Simulation summary

PaGeO$_4$F in C2/m, No. 12; HSE06; computed E$_g$ 4.83 eV